1. CaAgCuSi2 in I-4m2, at 6 GPa: PBEsol DOS within ~0.2 eV of EF 0.267 states/eV per atom
2. CdY3N in Pm-3m: r2SCAN K0 86 GPa
3. tetragonal BeAg₂TiSe₄ in I4̄, no. 82: PBEsol (remark: doubtful) hole effective mass (harmonic mean over directions) 1.103 mₑ
4. In2Al3P2Sb3 in R3m: r2SCAN (remark: doubtful: the gap is so narrow that the bands may be inverted) hole effective mass (harmonic mean over directions) 0.176 mₑ
5. CdSn3 in I4/mmm, on the lattice of InSn3: WC computed electronic band gap 0.00 eV
6. orthorhombic Ag₂HgGeS₂Se₂ in Fmm2, no. 42: PBEsol VRH shear modulus G 15.79 GPa, Young's modulus E in the Hill approximation 43.55 GPa, Poisson's ratio from the Hill-averaged bulk and shear moduli 0.379, longitudinal sound velocity vl (polycrystalline) 3.635 km s⁻¹, vt (polycrystal) 1.605 km s⁻¹, θD from the mean sound velocity 186.8 K
7. cubic AuIn₂ in Fm3̄m, no. 225: rSCAN enthalpy of formation -0.30 eV per atom; vs measured: formation enthalpy = -18 kcal/mol, or -0.26 eV/atom (298.15 K)
8. BiNbO4 in P2/c: evGW0@r2SCAN computed electronic band gap 3.47 eV; vs measured: BiNbO4 (phase not stated): band gap = 3.5 eV
9. monoclinic Sn₂MnTe₄ in C2/m, no. 12: HSE06 (remark: doubtful: it relaxed to a cell whose proportions differ from the given one's by over 8%) highest spin moment of any atom 4.681 μB
10. orthorhombic ordered GaAs₀.₆Sb₀.₄ in Imm2, no. 44: BEEF-vdW enthalpy of formation -0.26 eV per atom
11. cubic TiPtCu₄ in F4̄3m, no. 216, shear strain of +4.5% between the [110] and [001] directions: EAM (force field) lowest Γ-point phonon frequency excluding acoustic modes (imaginary reported as negative) 31.61 cm^-1
12. orthorhombic Cu₃Au₃As₂ in Fmmm, no. 69: LDA (remark: doubtful: it includes the strain energy of another functional's geometry) mixing energy relative to Cu₃As and Au₃As in the Pm3̄m structure -6.028 meV atom⁻¹